DFT results

Task: estimate the rev-vdW-DF2 result for the reaction HI* + O* → OH* + I* on Ni/Si-terminated NiSi(010) (axes b < a < c).
Answer: d_TS(I-H), breaking bond 1.81 Å, forming H-O bond distance at the TS 1.46 Å, imaginary frequency of the transition state (magnitude, rigid slab) 680 1/cm, net Bader charge on the adsorbate in the activated complex -1.42 e and ZPE difference between transition state and initial state -0.04 eV

Task: estimate the DFT (r2SCAN) result for a Zn atom (bonded to 4 O; to 5 O without the defect; 2.67 Å from the defect) at an O vacancy (charge +2; the missing O was bonded to 1 In and 3 Zn; nearest metals Zn at 1.9 Å, In at 2.6 Å, Zn at 2.7 Å, Zn at 2.7 Å and Zn at 3.1 Å) in non-crystalline In-Zn oxide of metal composition In:Zn = 1:3 (remark: not checked against measurements; a learned potential made the glass; without the cell's charged background, about 0.2 eV higher per unit of positive charge; with the core hole its sign may differ).
Answer: initial-state Zn 1s core-level shift (CLS) from the mean Zn binding energy in the defect-free film 0.48 eV and initial-state zinc 1s core-electron binding energy minus that of the same atom without the defect 0.55 eV

Q: What does transition-state theory on RPBE//r²SCAN+rVV10 give for the reaction O-H* + (O)2TaCl3* → (O)3TaCl2* + HCl (later ligand exchange; following O-H* + TaCl5 → O-TaCl4* + HCl and then O-H* + O-TaCl4* → (O)2TaCl3* + HCl; the grafted Ta is bonded to two O of the surface) on amorphous SiO₂ with 4.1 OH groups per square nanometer (slab model with a 1.45 nm² lateral cell) (remark: r2SCAN+rVV10 missed its lab check on barriers; may be largely strain; one patch of a glass that a learned potential made)?
A: The log k (base 10, s⁻¹), 100 °C is -3.8, the log k (base 10, s⁻¹), 200 °C is -0.4, the log k (base 10, s⁻¹), 300 °C is 1.8 and the log k (base 10, s⁻¹), 400 °C is 3.3.

Task: estimate the rev-vdW-DF2 result for the band of the Si-H stretch of SiH bonded to Ge and two Si (one mode per cell) at the reacting site after the step SiH2Cl2(g) → SiHCl2* + H* (at the two atoms of one dimer (bare Si and bare Si)) on clean Si0.75Ge0.25(001)-2×1 (2.4 nm² cell) (remark: the product may have lower forms).
Answer: average length of the stretching bonds 1.506 Å

Task: estimate the DFT (r2SCAN) result for O vacancy with 2 added H atoms near the amorphous HfO₂/amorphous InGaZn₄O₇ interface (1.8 Å from interface 1 on the amorphous InGaZn₄O₇ side) (remark: one site in one model; one charge is only metastable; the glass itself may hold the carrier; the passivant doesn't stay bonded at the defect; its depth differs with its charge; the same calculation in HSE06 missed its lab check).
Answer: defect level (+4/+2) above E_V of a-InGaZn₄O₇ 1.88 eV

Task: estimate the hybrid DFT (HSE06) result for WAlB (tungsten aluminium boride) (Cmcm) (at the r2SCAN equilibrium geometry, lattice constants ordered c < a < b).
Answer: specific Sharvin conductance, (001) plane 0.300 ×10¹⁵ S/m², specific Sharvin conductance, (100) plane 0.426 ×10¹⁵ S/m², specific Sharvin conductance, (010) plane 0.172 ×10¹⁵ S/m², specific Sharvin conductance, (110) plane 0.417 ×10¹⁵ S/m², specific Sharvin conductance, (101) plane 0.362 ×10¹⁵ S/m² and specific Sharvin conductance, (011) plane 0.295 ×10¹⁵ S/m²

Task: estimate the LAK on r²SCAN geometries result for an O atom (bonded to 1 In and 2 Ga; 3.32 Å from the defect) at an O vacancy (charge 0; the missing O was bonded to 2 In and 1 Zn; nearest metals In at 1.7 Å, In at 2.0 Å, Zn at 2.6 Å, Ga at 3.4 Å and Ga at 3.7 Å) in amorphous InGaZnO4 (remark: such values missed their lab check; a learned potential made the glass).
Answer: C_Q(¹⁷O) 5.16 MHz

Task: estimate the ωB97M-V//ωB97X-D3(BJ) result for the reactant complex of the gas-phase abstraction Pt(CH3)2(cod) + CH3 → Pt(CH2)(CH3)(cod) + CH4 (doublet; cod: 1,5-cyclooctadiene) (remark: not checked against measurements).
Answer: 298 K enthalpy referenced to the isolated reactants -30.7 kJ/mol